Simulation summary

Calculations on RuCoZr2Si2 [C2/m, No. 12] with BEEF-vdW yield a density of states within about 0.4 eV of the Fermi level of 0.584 states/eV per atom.